Compound; Space group; Functional; Calculated energy gap [eV]
monoclinic ordered In₀.₂₅Al₀.₇₅As₀.₂₅P₀.₇₅; Cm, #8; DFT (PBEsol); 1.39